Computed values

At the AM05 level, Bi2FeScO6 (No. 123) (remark: doubtful) shows a density of states within about 0.2 eV of the Fermi level of 0.524 states/eV per atom and a largest spin moment on one atom of 1.797 μB.
According to r2SCAN+D3(BJ), MoS2 (No. 186) (keeping the VS2 lattice) has a density of states within about 0.2 eV of the Fermi level of 0.368 states/eV per atom.
According to optB88-vdW, LaNiAs2 (No. 129) (+2% biaxial strain in (001), no Poisson relaxation) has a density of states within about 0.2 eV of the Fermi level of 0.707 states/eV per atom.
According to MS0, WTiMoS6 (P3m1) has a density of states within about 0.2 eV of the Fermi level of 0.158 states/eV per atom.
According to LDA, SrMgPt4Sn2 (R-3m) (+1.5% uniaxial strain along [0001]) has a density of states within about 0.2 eV of the Fermi level of 0.358 states/eV per atom.
According to r²SCAN, Pt3Co4Ni (No. 6) has a density of states within about 0.2 eV of the Fermi level of 0.808 states/eV per atom, a spin polarisation near the Fermi level of -67.39 % and a largest spin moment on one atom of 2.079 μB.
At the HSE06 level, Nb2MoAl (Fm-3m) shows a density of states within about 0.2 eV of the Fermi level of 0.907 states/eV per atom, a mean Fermi velocity of 3.578 10⁵ m/s, an elastic constant C11 of 162.2 GPa, an elastic constant C12 of 209.8 GPa and an elastic constant C44 of 77.59 GPa.
According to OFR2, HfMoCN (No. 156) has a density of states within about 0.2 eV of the Fermi level of 0.378 states/eV per atom.
At the rVV10 level, Sn2SiPTe2 (No. 115) (keeping the Ti2SiPTe2 lattice) shows a density of states within about 0.2 eV of the Fermi level of 0.454 states/eV per atom.
At the WC level, PdCu2Si (No. 38) shows a density of states within about 0.2 eV of the Fermi level of 0.314 states/eV per atom.
At the r²SCAN level, CrV2CN2 (No. 139) (keeping the CrNb2CN2 lattice) shows a density of states within about 0.2 eV of the Fermi level of 0.734 states/eV per atom, a spin polarisation near the Fermi level of 78.56 % and a largest spin moment on one atom of 2.763 μB.
At the HSE06 level, YAg2Si2 (No. 139) shows a density of states within about 0.2 eV of the Fermi level of 0.164 states/eV per atom.